ScAl3N4 (P3m1), -0.5% biaxial strain in the (0001) plane
functional: r²SCAN
out-of-plane strain normal to (0001): 0.362 %

Li3AgCl4 (R3m), +1% biaxial strain in the (0001) plane
functional: r²SCAN
out-of-plane strain normal to (0001): -0.834 %

germanium monosulfide (P3m1), ε_biax = +1% in the (0001) plane
functional: r²SCAN+rVV10
out-of-plane strain normal to (0001): -1.141 %

HgZn7S6Te2 (P3m1), ε_biax = +2% in the (0001) plane
functional: r²SCAN
out-of-plane strain normal to (0001): -1.188 %

EuGe2-type barium disilicide, ε_biax = +1.5% in the (0001) plane
functional: r²SCAN
out-of-plane strain normal to (0001): -1.006 %

CuSc2O (R3m), ε_biax = -3% in the (0001) plane
functional: r²SCAN
out-of-plane strain normal to (0001): 2.225 %

Si2GeSn (R3m), ε_biax = +1.6% in the (0001) plane
functional: r²SCAN
out-of-plane strain normal to (0001): -0.625 %

Ni6Ge2Si (P-62m), ε_biax = -2% in the (0001) plane
functional: GGA-PBEsol
out-of-plane strain normal to (0001): 4.663 %

CdAlSbSe (R3m), ε_biax = -2% in the (0001) plane
functional: HSE
out-of-plane strain normal to (0001): 1.267 %

SnSi5C6 (P3m1), ε_biax = -0.8% in the (0001) plane
functional: r²SCAN
out-of-plane strain normal to (0001): 0.168 %

Hf2TiS6 (P-3m1), ε_biax = -2% in the (0001) plane
functional: HSE06+D3
out-of-plane strain normal to (0001): 0.626 %

Ni2PtAg3Bi6 (R-3), ε_biax = +1% in the (0001) plane
functional: r²SCAN
out-of-plane strain normal to (0001): -1.053 %